DFT results

Q: What does rVV10 give for SnSO4 (Pnma) (at 9 GPa)?
A: The d_max from O to its first coordination shell is 1.506 Å and the volume change is -13.53 %.

Task: estimate the GGA-PBE result for ordered W0.5Mo0.5O3 (Amm2, no. 38).
Answer: d_max from O to its first coordination shell 1.907 Å

Q: What does PBE+D3(BJ) give for aurivilliusite (Hg2OI) (+1.6% uniaxial deformation along [100])?
A: The d_max from O to its first coordination shell is 2.189 Å and the avg. transverse strain εT is -0.884 %.

Q: What does r²SCAN give for HfZrO4 (Pc) (at 4 GPa)?
A: The d_max from O to its first coordination shell is 2.234 Å and the volume change is -2.299 %.

Q: What does GGA-PBE give for CrVO4-type ferric orthophosphate (biaxially strained by -1% in the (001) plane)?
A: The d_max from O to its first coordination shell is 1.568 Å and the strain perpendicular to the (001) plane is 0.817 %.

Task: estimate the GGA-PBEsol result for SrCaCo2O5 (Pmmm, no. 47) (biaxially strained by -2.4% in the (001) plane).
Answer: d_max from O to its first coordination shell 1.994 Å and strain perpendicular to the (001) plane 1.694 %

Task: estimate the GGA-PBEsol result for CoMnV2O7 (C2, no. 5) (-1.5% uniaxial deformation along [010]).
Answer: d_max from O to its first coordination shell 2.259 Å and avg. transverse strain εT 0.451 %

Task: estimate the GGA-PBEsol result for ordered Ge0.5Si0.5O2 (Cmmm, no. 65) (biaxially strained by +3% in the (001) plane).
Answer: d_max from O to its first coordination shell 2.004 Å and strain perpendicular to the (001) plane -1.542 %